DFT results

HgZnS2 in P63mc, #186; MACE-MPA-0+D3(BJ) (machine-learned potential); bulk modulus: 66 GPa